Simulation summary

ωB97M-V//ωB97X-D3(BJ) run on the gas-phase dissociative electron attachment e⁻ + AlCl2(NHMe) → AlCl(NHMe) + Cl⁻ (remark: not checked against measurements) finished: thermochemical threshold energy at 0 K = 1.60 eV
CCSD(T)//ωB97X-D3(BJ) run on the gas-phase ion-pair formation e⁻ + W(OH)3 → W(OH)2⁺ + OH⁻ + e⁻ (remark: not checked against measurements; a ground state's spin is unsure) finished: thermochemical threshold energy at 0 K = 9.41 eV
ωB97M-V//ωB97X-D3(BJ) run on gas-phase dissociative ionization e⁻ + TaMe5 → TaMe4 + CH3⁺ + 2 e⁻ (remark: not checked against measurements; a structure keeps a stray imaginary mode) finished: thermochemical threshold energy at 0 K = 12.09 eV
ωB97M-V//ωB97X-D3(BJ) run on gas-phase dissociative electron attachment e⁻ + GaMe2(OCH2CF3) → GaMe2⁻ + OCH2CF3 (remark: not checked against measurements) finished: thermochemical threshold energy at 0 K = 3.31 eV